Simulation summary

Task: estimate the DFT-PBEsol result for Ga_Si (site 2 of 2) in ordered Ti5Ge1.5Si1.5 (Amm2) (1 of 6 replaced).
Answer: density of states N(E) averaged over approximately E_F ± 0.4 eV 0.711 states/eV per atom

Q: What does DFT (r2SCAN) give for TaWSi (Pnma)?
A: The density of states N(E) averaged over approximately E_F ± 0.4 eV is 0.564 states/eV per atom.